Computed values

formula  symmetry  case  method  result
ordered Hf0.75Ti0.25Se1.75Te0.25  P3m1, trigonal  -  r2SCAN+rVV10  calculated density 6.942 g/cm^3; mean distance to the closest neighbouring atom 2.655 angstrom; unit-cell edge length a 3.731 angstrom; length of lattice vector c 25.08 angstrom; average Ti-site bond length (6 nearest neighbors) 2.676 angstrom
Ir2Al3  I4/mmm, tetragonal  -  r2SCAN meta-GGA  calculated density 11.13 g/cm^3; mean distance to the closest neighbouring atom 2.580 angstrom; unit-cell edge length a 3.159 angstrom; average Ir-site bond length (8 nearest neighbors) 2.620 angstrom
ordered GeS0.25Se0.5Te0.25  I-4m2, tetragonal  -  r2SCAN meta-GGA  calculated density 5.549 g/cm^3; mean distance to the closest neighbouring atom 2.757 angstrom; unit-cell edge length a 5.674 angstrom; length of lattice vector c 11.30 angstrom; average Ge-site bond length (6 nearest neighbors) 2.834 angstrom
ordered Hf0.75Zr0.25N  Pm-3m, cubic  -  r2SCAN meta-GGA  calculated density 12.19 g/cm^3; mean distance to the closest neighbouring atom 2.265 angstrom; unit-cell edge length a 4.530 angstrom; average Hf-site bond length (6 nearest neighbors) 2.265 angstrom
PtGe7SeTe7  Cm, monoclinic  -  r2SCAN meta-GGA  calculated density 6.690 g/cm^3; mean distance to the closest neighbouring atom 2.738 angstrom; b 4.115 angstrom; average Pt-site bond length (6 nearest neighbors) 2.805 angstrom
LiH3NBr  P21, monoclinic  -  HSE06+D3  calculated density 2.177 g/cm^3; mean distance to the closest neighbouring atom 1.434 angstrom; unit-cell edge length a 4.074 angstrom; b 5.727 angstrom; length of lattice vector c 7.037 angstrom
La2Pd2Sn  P4/mbm, tetragonal  -  DFT (PBEsol)  calculated density 8.498 g/cm^3; mean distance to the closest neighbouring atom 2.898 angstrom; unit-cell edge length a 7.792 angstrom; length of lattice vector c 3.923 angstrom; average La-site bond length (6 nearest neighbors) 3.041 angstrom
ZrAu6Al  P4/mmm, tetragonal  -  r2SCAN meta-GGA  calculated density 15.19 g/cm^3; mean distance to the closest neighbouring atom 2.870 angstrom; unit-cell edge length a 4.285 angstrom; length of lattice vector c 7.739 angstrom; average Au-site bond length (12 nearest neighbors) 2.935 angstrom
Ba2LuBiAu2Te6  C2/m, monoclinic  -  DFT (PBEsol)  calculated density 8.203 g/cm^3; mean distance to the closest neighbouring atom 2.929 angstrom; unit-cell edge length a 14.59 angstrom; b 4.437 angstrom; length of lattice vector c 11.38 angstrom; ∠(a, c) of the conventional cell 92.34 °
Zn7Al3  C2/m, monoclinic  -  r2SCAN meta-GGA  calculated density 5.977 g/cm^3; mean distance to the closest neighbouring atom 2.720 angstrom; unit-cell edge length a 14.37 angstrom; b 3.892 angstrom; length of lattice vector c 5.453 angstrom; ∠(a, c) of the conventional cell 101.1 °
K2MgPbI6  Fm-3m, cubic  -  HSE06 hybrid DFT  calculated density 3.989 g/cm^3; mean distance to the closest neighbouring atom 3.205 angstrom; unit-cell edge length a 12.13 angstrom; average Mg-site bond length (6 nearest neighbors) 2.901 angstrom
In4BiAs2Sb  C222, orthorhombic  C222 order  r2SCAN meta-GGA  calculated density 5.997 g/cm^3; mean distance to the closest neighbouring atom 2.728 angstrom; unit-cell edge length a 6.380 angstrom; b 19.10 angstrom; length of lattice vector c 12.81 angstrom